Simulation summary

low-density a-InGaZnO4 (ρ = 5.53 g/cm³), interstitial H (charge 0; as H on metal; nearest metals Zn at 1.7 Å, In at 2.4 Å, Zn at 2.7 Å, Zn at 3.0 Å and Zn at 3.8 Å) by LAK on r2SCAN geometries (remark: not checked against measurements; a learned potential made the glass; the structure isn't a minimum in HSE06; this form is never the stable one in HSE06) => overall ESR hyperfine broadening from In, Ga and H nuclei (standard deviation σ) 19.9 mT, root-mean-square width of the entire electron spin resonance spectrum arising from indium, gallium and hydrogen hyperfine interactions (neglecting the nucleus that broadens it most) 13.5 mT, fractional spin participation ratio in a supercell of approximately 170 atoms 0.039